DFT results

Ga2Te5 [I4/m], +2.25% [001]/[100] shear strain; r2SCAN meta-GGA; E(ε) − E(0): 0.838 meV/atom; τ_shear: 0.363 GPa
Al5Ni3 [C2/m], biaxial ε∥ = -1.5%, (001) plane; EAM (force field); E(ε) − E(0): 4.406 meV/atom; average in-plane stress (σxx + σyy)/2 (tensile > 0): -3.693 GPa
Pt3Fe2Mo [P4/mmm], biaxial ε∥ = -0.8%, (001) plane; MACE-MPA-0 (machine-learned potential); E(ε) − E(0): 2.340 meV/atom; average in-plane stress (σxx + σyy)/2 (tensile > 0): -3.295 GPa
Ta4VPd [Amm2], +2% uniaxial strain along [100]; MACE-MPA-0 (machine-learned potential); E(ε) − E(0): 2.374 meV/atom; uniaxial stress σ (positive in tension): 2.256 GPa
spinel Ge3N4, biaxial ε∥ = -2.4%, (110) plane; HSE06 hybrid DFT (remark: doubtful: two programs disagree under PBEsol); E(ε) − E(0): 23.06 meV/atom
Ge3Si3C4 [Imm2], +2.25% shear strain between [010] and [100]; PET-OMat-S (machine-learned potential); E(ε) − E(0): 1.560 meV/atom; τ_shear: 1.640 GPa
Zr6MoWN12 [Cm], +1% uniaxial strain along [010]; PET-MAD-S 1.6 (machine-learned potential); E(ε) − E(0): 1.317 meV/atom; uniaxial stress σ (positive in tension): 3.352 GPa
Zn3Hg3Se4Te2 [Cm], biaxial ε∥ = +1.6%, (100) plane; r2SCAN meta-GGA; E(ε) − E(0): 2.987 meV/atom; average in-plane stress (σxx + σyy)/2 (tensile > 0): 1.087 GPa
Pt2TiS5Se [Cm], uniaxial [100] strain of +1.5%, laterally clamped; r2SCAN+D3(BJ); E(ε) − E(0): 0.416 meV/atom; uniaxial stress σ (positive in tension): 0.619 GPa
beta-HgS [F-43m], biaxial ε∥ = -0.75%, (001) plane; MACE-MPA-0 (machine-learned potential); E(ε) − E(0): 0.360 meV/atom; average in-plane stress (σxx + σyy)/2 (tensile > 0): -0.284 GPa
AlPt2Ti [P4/mmm], biaxial ε∥ = -1%, (001) plane; PET-MAD-S 1.6 (machine-learned potential); E(ε) − E(0): 2.647 meV/atom; average in-plane stress (σxx + σyy)/2 (tensile > 0): -2.929 GPa
ZrPbO3 [P21/m], +2.4% uniaxial deformation along [010]; PET-OMAD-S (machine-learned potential); E(ε) − E(0): 3.123 meV/atom; uniaxial stress σ (positive in tension): 3.039 GPa